Compound & Symmetry & System & Method & Remark & Result \\
\hline
a-InZnO (In:Zn = 5:1) & - & O atom (neighbours In at 2.17 Å (which has 5 O), In at 2.19 Å (6 O), In at 2.26 Å (5 O), In at 2.28 Å (5 O)), pristine, quenched model 1 & LAK ΔSCF on r2SCAN geometries & not checked against measurements; a learned potential made the glass & O 1s chemical shift in binding energy, referenced to the average of all O sites in the defect-free film 0.29 eV \\
InGaZnO4 & P2/m & Sn on In's site next to a vacancy of In, with its cations ordered, in its lowest form at each charge & HSEsol & not checked against measurements & relaxation volume in charge state -2 with the Fermi level at the valence band maximum -1.4 Å³; Ω_rel for q = -2 with EF at the conduction-band minimum -8.7 Å³; strain derivative of the defect formation energy, dE_f/dε, for biaxial tension in the (001) plane, q = -2, EF at the VBM 21 meV/%; strain derivative of the defect formation energy under uniaxial tension along [100], charge state -2, Fermi level at the VBM 12 meV/% \\
Si0.5Ge0.5(100), with OH on each dimer's Si and H on its Ge, on alternate sides of the row, after replacing 2.4 OH per nm² by F & - & reaction OH(surface) + HF(g) → F(surface) + H2O(g), 1.23 nm² surface cell & r2SCAN+rVV10 & this method missed its lab check on metals; one random arrangement of the alloy & ΔEr averaged over coverage from 0 to this value -0.41 eV; mean energy of reaction for raising the coverage from 1.6 per nm² to this value -0.40 eV \\
hydroxylated monoclinic HfO2(-111), with 2.3 terminal OH and 2.3 bridging OH per nm² & - & C atom (bonded to 2 H and 2 C; C-C 1.52 to 1.53 Å) of intact adsorbed BuPO3H2, coverage 0.76 per nm² & PBEsol ΔSCF on r2SCAN+rVV10 geometries & not checked against measurements; at best metastable, as a reacted form is lower & core-level C 1s binding-energy shift (relative to C bonded to 2 H and 2 C in gaseous BuPO3H2, 1.52 and 1.52 Å from its heavy neighbours) -1.14 eV \\
gaseous W(CO)2(PH3) & - & name: dicarbonyl(phosphine)tungsten & CCSD(T)//ωB97X-D3(BJ) & not checked against measurements; a ground state's spin is unsure & adiabatic ionization energy (AIE) 7.19 eV \\
gas-phase dissociative electron attachment e⁻ + Si(vinyl)Cl2 → SiCl2 + C2H3⁻ & - & - & B2GP-PLYP-D3(BJ)//ωB97X-D3(BJ) & not checked against measurements & 0 K thermochemical threshold energy 1.83 eV \\
MoN/Mo(110) adsorption system & - & - & RPBE//rev-vdW-DF2 & the same calculation in rev-vdW-DF2 missed its lab check & formation energy w.r.t. Mo(s) + NH3(g) + H2(g) 0.43 eV \\
β-Si3N4 & P6_3/m & tin on the silicon site (Sn_Si), neutral charge state, defect density 1×10²⁰ cm⁻³ & PBEsol (partly with r2SCAN force constants) + T-matrix and Boltzmann transport & the same calculation in r2SCAN missed its lab check; may not be converged in the phonon mesh; this method makes the pure crystal's conductivity far too high & in-plane (⊥ c) lattice thermal conductivity at 300 K 45.4 W/mK; lattice thermal conductivity along the c axis at 300 K 83.3 W/mK \\
amorphous SiO2 with 4.1 OH per nm² & - & etch step (*O)2SiF2 + HF(g) + NH3(g) → (*O)SiF3 + *OH + NH3(g) (HF breaking the Si-O back bond, with NH3 as the proton's relay; once the site has reacted with 1 HF), at a site where one Si atom starts bonded to F at 1.57, F at 1.58, O at 1.59, O at 1.61 Å, 1.45 nm² cell & RPBE//r2SCAN+rVV10 & not checked against measurements; one patch of a glass that a learned potential made; one site of one small amorphous model; the surface is metastable, as it has a lower form & E_coads of both molecules before reaction (negative if bound) -1.10 eV; overall reaction energy, separated reactants to separated products -0.44 eV; energy of reaction from the isolated reactants to the adsorbed products, without desorption -0.67 eV; desorption energy of the product molecule 0.23 eV \\
solution equilibrium [Al(H2O)6]^3+ + C3H6NO3^- <=> [Al(C3H6NO3)(H2O)4]^2+ + 2 H2O with water as the solvent & - & ligand, in any protonation state: L-serinate & DLPNO-CCSD(T)/CBS//B3LYP-D4 plus ωB97M-V/SMD solvation with no outer waters & the same calculation in ωB97M-V/SMD missed its lab check; the method's mean absolute error on like measurements is 9.5 log units & common logarithm of the equilibrium binding constant at 25 °C 20.2 \\
CHCHCHCC(ads) → CCHCHCC(ads) + H(ads) on the Ru(10-11) surface & - & - & harmonic transition-state theory on RPBE//rev-vdW-DF2 & - & 200 °C forward rate constant, log10(k/s⁻¹) 9.4; 300 °C forward rate constant, log10(k/s⁻¹) 10.1; 400 °C forward rate constant, log10(k/s⁻¹) 10.6; log₁₀(k_−1/s⁻¹), reverse step, per site with θ = 1 for each reacting adsorbate, T = 300 °C 5.4 \\
In-Ga-Zn oxide (amorphous, 10:1:1 metal atomic ratio) & - & In atom (bonded to 7 O; to 6 O without the defect; 3.84 Å from the defect) at an O vacancy holding one H (charge +1; as H on metal; the missing O was bonded to 3 In; nearest metals In at 2.1 Å, In at 2.2 Å, In at 2.3 Å, In at 3.5 Å and In at 3.8 Å) & HSE06 on r2SCAN geometries & such values missed their lab check, which had only other elements; a learned potential made the glass; the sign means little, as η is near 1 & indium-115 quadrupolar coupling C_Q 141 MHz \\